Formula & System & Theory & Remark & Result \\
\hline
fluorine substituting for oxygen in amorphous indium gallium zinc oxide (In:Ga:Zn = 1:1:4) & defect charge +1, fluoride anion with one Ga–F bond of 1.98 Å and two Zn–F bonds of 2.07 and 2.44 Å & DFT-r2SCAN & a learned potential made the glass & highest harmonic wavenumber of the defect with the host atoms frozen 341 1/cm; net Bader charge of that fluorine atom -0.79 e \\
Cl-covered GaN(0001), θ = 0.75 per top Ga atom & one impact of a neutral 50 eV Ar atom, incident along the normal, on a line that passes 1.65 Å from Cl 1.8 Å above the top and 1.91 Å from Cl 1.8 Å above the top, slab at 0 K & RPBE on r2SCAN geometries & not checked against measurements; a longer run might end differently; one trajectory, not a mean & E(relaxed slab) + E(departed species at rest) − E(initial slab) − E(free projectile) 7.33 eV \\
Ruddlesden-Popper Sr$_{5}$Ti$_{4}$O$_{13}$ with 1 La and 1 Na substituting for Sr per 2 formula units & lowest-energy arrangement among those sampled, no residual stress, space group C2, a ≤ b on the ideal RP lattice, single domain, 0 K, constant-strain conditions & DFT (LDA) & the same calculation in r2SCAN+rVV10 missed its lab check; a very soft mode makes the permittivity uncertain along one axis; functionals disagree on whether it's polar; the cell is polar, so this may be a frozen ferroelectric's response; its symmetry isn't settled & orientationally averaged static dielectric constant 125; a-axis static dielectric constant 151; static dielectric constant along b 195; static dielectric tensor component ε$_{cc}$ 27.7 \\
Nb diffusion in bulk hcp Ru & - & DFT-PBEsol & the same calculation in r2SCAN missed its lab check & migration energy of the substitutional niobium–ruthenium vacancy complex 2.44 eV \\